{"compound": "Al5P3As2", "space_group": "C2", "system": "using the Ga5P3As2 cell parameters", "method": "r2SCAN", "mean nearest-neighbour (NN) spacing [Å]": 2.381, "avg. NN distance at the Al site (4 neighbors) [Å]": 2.397}
{"compound": "HgZn4Te5", "space_group": "I-4m2", "system": "under an applied pressure of 8 GPa", "method": "HSE06", "volumetric change [%]": -12.12}
{"compound": "Heusler Co2FeSi", "method": "HSE06", "theoretical energy gap [eV]": 0.00}
{"compound": "MgSiO3 post-perovskite", "space_group": "Cmcm", "system": "ε = +2% along [010], all other strain components zero", "experimental value": "unstrained MgSiO3 (enstatite, Pbca): band gap 8.8 eV (300 K, normal-incidence specular reflectance)", "method": "RS-DDH", "theoretical energy gap [eV]": 8.03}
{"compound": "MgIn2", "space_group": "P-62m", "method": "r2SCAN", "remark": "doubtful", "density of electronic states g(E) within roughly 0.2 eV on either side of the Fermi level [states/eV per atom]": 0.454}
{"compound": "MgZn3O4", "space_group": "P-4m2", "system": "+2% biaxial strain in the (001) plane", "method": "PBEsol", "volume [Å3/atom]": 11.9}
{"compound": "KTlO", "space_group": "R-3m", "method": "rev-vdW-DF2", "lowest zone-center optical phonon frequency (negative if imaginary) [1/cm]": 23.64}
{"compound": "Ni3N", "space_group": "P-6m2", "system": "on the lattice of Mn3N", "method": "r2SCAN", "lowest zone-center optical phonon frequency (negative if imaginary) [1/cm]": 122.7}
{"compound": "Ba3Au2Zn2As4", "space_group": "P-3m1", "system": "+3% uniaxial strain along [1-100], other dimensions held", "method": "r2SCAN", "lowest zone-center optical phonon frequency (negative if imaginary) [1/cm]": 33.45}
{"compound": "Fr2KYI6", "space_group": "Fm-3m", "system": "using the Fr2KYBr6 cell parameters", "method": "r2SCAN", "ε_s": 7.4}
{"compound": "TaTe", "space_group": "P-6m2", "method": "PBEsol", "volume [Å3/atom]": 20.9}
{"compound": "Zn3Cd2In2S8", "space_group": "F222", "system": "(001) biaxial strain, ε = -1.2%", "method": "r2SCAN", "E_strain [meV/atom]": 1.461, "half-trace of the in-plane stress tensor (compression negative) [GPa]": -0.855}
{"compound": "CdZn4Se4Te", "space_group": "Cm", "method": "LDA", "electron band mass [m_e]": 0.07}
{"compound": "ZrNbV4", "space_group": "F-43m", "system": "-0.5% uniaxial strain along [111]", "method": "r2SCAN", "density of electronic states g(E) within roughly 0.2 eV on either side of the Fermi level [states/eV per atom]": 1.812, "E_strain [meV/atom]": -0.016, "σ (uniaxial, tension positive) [GPa]": 0.036}
{"compound": "KRuF6", "space_group": "R-3", "method": "HISS", "volume [Å3/atom]": 22.8}
{"compound": "Mo2SSe2Te", "space_group": "R3m", "system": "(0001) biaxial strain, ε = -2.4%", "method": "rVV10", "theoretical energy gap [eV]": 0.74}
{"compound": "PbHg2S3", "space_group": "Cc", "method": "PBEsol", "volume [Å3/atom]": 26.8}
{"compound": "LaLuNb2S8", "space_group": "I-4", "method": "optB88-vdW", "electron band mass [m_e]": 1.30}
{"compound": "MgZn4Se5", "space_group": "I-4m2", "method": "vdW-DF2", "theoretical minimum direct energy gap [eV]": 0.869}
{"compound": "CaPd2PSi", "space_group": "I4mm", "method": "MACE-MPA-0 (machine-learned potential)", "formation energy [eV/atom]": -0.84}
{"compound": "BaNiZnH6", "space_group": "P-6m2", "method": "PBEsol", "K_0 [GPa]": 60}
{"compound": "SeOCl2", "space_group": "P2_1/m", "method": "r2SCAN+D3(BJ)", "mass density [g/cm3]": 2.780, "mean nearest-neighbour (NN) spacing [Å]": 1.924, "b [Å]": 10.64, "lattice constant c [Å]": 4.406, "β (conventional cell) [degrees]": 93.58, "d_avg (Cl site to first-shell neighbours) [Å]": 2.248}
{"compound": "Ga7AlS8", "space_group": "P3m1", "system": "uniaxial strain ε = +0.5% along [11-20]", "method": "r2SCAN+rVV10", "volume [Å3/atom]": 21.6}
{"compound": "YSc3O8", "space_group": "Cm", "method": "r2SCAN0", "theoretical minimum direct energy gap [eV]": 6.670}
{"compound": "Au2AgZn", "space_group": "P4/mmm", "system": "under an applied pressure of 12 GPa", "method": "HSE06", "remark": "without LO-TO splitting", "highest Γ-point phonon frequency [1/cm]": 200}
{"compound": "PtRh2Ga", "space_group": "Cmmm", "method": "HSE06", "density of electronic states g(E) within roughly 0.2 eV on either side of the Fermi level [states/eV per atom]": 0.570, "average v_F [10⁵ m/s]": 5.586}
{"compound": "Sb2GaP3", "space_group": "R3", "method": "OFR2", "volume [Å3/atom]": 24.9}
{"compound": "Nb2SeS3", "space_group": "Cm", "method": "HSE06+D3(BJ)", "formation energy [eV/atom]": -1.19}
{"compound": "MgW4AlC2", "space_group": "P-6m2", "method": "MACE-MPA-0 (machine-learned potential)", "remark": "without LO-TO splitting", "highest Γ-point phonon frequency [1/cm]": 413}
{"compound": "Rb3LuBr6", "space_group": "R-3", "method": "r2SCAN", "theoretical minimum direct energy gap [eV]": 5.055}
{"compound": "Ni2SiO4", "space_group": "Fd-3m", "system": "-0.8% biaxial strain in the (110) plane", "method": "PBEsol+DMFT", "largest screened d-shell local moment in the paramagnetic phase [μ_B]": 1.876, "maximum equal-time d-shell moment [μ_B]": 1.908}
{"compound": "Mg10GdY", "space_group": "C2/m", "method": "PBEsol", "density of electronic states g(E) within roughly 0.4 eV on either side of the Fermi level [states/eV per atom]": 0.839, "spin polarization P close to the Fermi level [%]": -26.06, "maximum phonon frequency at Γ (simulation cell) [1/cm]": 245.4, "maximum local spin moment [μ_B]": 7.315, "excess enthalpy over a mechanical mixture of Cmmm Mg5Y and Cmmm Mg5Gd [meV/atom]": -2.278}